face-centered cubic Ba by PBEsol -> mean density of states in a window of roughly ±0.2 eV centred on EF 1.636 states/eV per atom, average Fermi velocity 3.182 10⁵ m/s, G_VRH 4.74 GPa, isotropic Young's modulus in the Voigt–Reuss–Hill (VRH) scheme 12.03 GPa, elastic modulus C11 10.26 GPa, elastic modulus C12 7.82 GPa [lab value: Ba (bcc, Im-3m): shear modulus 4.86 GPa (298 K, annealed), Young's modulus 12.4 GPa]
HfS3 (space group P21/m), +3% biaxial strain in the (001) plane by LDA -> strain energy 15.89 meV atom⁻¹, ⟨σ∥⟩ (tension positive) 4.431 GPa
Cs4 F12 Hg1 Ni3 (space group R-3m, #166) by PBE (remark: doubtful) -> effective mass of electrons 8.06 m₀
S3 Se1 Te1 Zn5 (space group Imm2, #44) by PBE -> formation energy per atom -0.68 eV atom⁻¹
C5 Nb1 Si4 (space group I-4m2, #119) by PET-OMat-S (machine-learned potential) -> lowest zone-centre optic mode frequency (negative when imaginary) 121.8 cm^-1
As1 S10 Sb1 Ta2 (space group Pm, #6), 10 GPa by PBE -> volume per atom 18.5 Å³/atom
AuGaO2 (space group P63/mmc) by PBE -> G_VRH 54.24 GPa, isotropic Young's modulus in the Voigt–Reuss–Hill (VRH) scheme 145.4 GPa, elastic modulus C11 223.1 GPa, elastic modulus C12 90.24 GPa, elastic modulus C13 95.96 GPa, elastic modulus C33 399.8 GPa
Ba1 Hf3 O6 (space group P4/mmm, #123) by r2SCAN (remark: doubtful: it includes the strain energy of another functional's geometry) -> formation energy per atom -2.99 eV atom⁻¹
TiTaO4 (space group Pnc2) by PBEsol -> mean density of states in a window of roughly ±0.4 eV centred on EF 0.509 states/eV per atom, spin polarisation near the Fermi level 60.46 %, largest atomic spin magnetic moment 0.486 μ_B
Sr2MnFeO6 (space group P4/mmm), +1.5% biaxial strain in the (001) plane, other dimensions held by SevenNet-l3i5 (machine-learned potential) -> strain energy 3.987 meV atom⁻¹, ⟨σ∥⟩ (tension positive) 3.554 GPa
LuTe (space group F-43m) by PBEsol -> calculated bandgap 0.00 eV
covellite CuS by PBE -> unit cell dimension a 3.809 Å, unit-cell edge length c 16.50 Å, theoretical density 4.596 g/cm³, average nearest-neighbor distance 2.207 Å, minimum distance from S to its nearest neighbors 2.111 Å, longest S bond length in the first coordination shell 2.360 Å [lab value: a = 3.792, c = 16.34 Å (covellite, 298 K, X-ray diffraction), density 4.6 g/cm³ (hexagonal, 298 K)]
As2 Li3 O6 Sb1 (space group C2/m, #12) by PBE+U -> effective mass of electrons 0.42 m₀
AgMoP2Se6 (space group C2) by LDA -> formation energy per atom -0.06 eV atom⁻¹
Al8 Mn4 Ta1 (space group I4/mmm, #139) by LDA -> mean density of states in a window of roughly ±0.4 eV centred on EF 0.765 states/eV per atom
Pd1 Ru1 (space group P4/mmm, #123) by PBE -> mean density of states in a window of roughly ±0.2 eV centred on EF 1.560 states/eV per atom, average Fermi velocity 3.899 10⁵ m/s, G_VRH 112.6 GPa, isotropic Young's modulus in the Voigt–Reuss–Hill (VRH) scheme 291.7 GPa, elastic modulus C11 381.6 GPa, elastic modulus C12 155.9 GPa
Ir1 Mn3 (space group P6_3/mmc, #194), [1-100] axis strained by -2.25%, remaining dimensions unchanged by PBE+SOC -> calculated bandgap 0.00 eV [lab value: unstrained Ir1 Mn3 (L12 (AuCu3 type), Pm-3m): band gap 0 eV (metallic, no gap)]
HfSn3S8 (space group C2/m), +0.5% biaxial strain in the (100) plane by r2SCAN+D3(BJ) -> longest S bond length in the first coordination shell 2.593 Å, ε⊥ (normal to the (100) plane) -0.352 %
alpha-CsCl (space group Pm-3m, #221), +1% equibiaxial strain in (001) by PBE -> static dielectric constant 10.7 [lab value: unstrained CsCl (Pm-3m): static permittivity 7.2 (table mostly at 300 K)]
Ag1 Cu1 In2 (space group P4mm, #99) by MS2 (remark: doubtful) -> average Fermi velocity 9.728 10⁵ m/s
Ge1 O8 Si3 (space group P3, #143), -0.5% equibiaxial strain in (0001) by r2SCAN -> unit cell dimension a 5.040 Å, unit-cell edge length c 8.736 Å, theoretical density 2.462 g/cm³, average nearest-neighbor distance 1.618 Å, minimum distance from O to its nearest neighbors 1.602 Å, longest O bond length in the first coordination shell 1.733 Å
B6 Sb1 (space group R-3m, #166) by MACE-MPA-0 (machine-learned potential) -> volume per atom 10.6 Å³/atom
H2 Mn1 O2, 2D sheet, ε_biax = +2% in plane by PW91 -> calculated bandgap 1.00 eV
Cl2 Fe1 (space group R-3m, #166) by PBEsol -> mean density of states in a window of roughly ±0.2 eV centred on EF 0.757 states/eV per atom, average Fermi velocity 1.599 10⁵ m/s, spin polarisation near the Fermi level -100 %, largest atomic spin magnetic moment 3.422 μ_B [lab value: ordered moment 4.4 μB (hexagonal, for Fe, neutron diffraction)]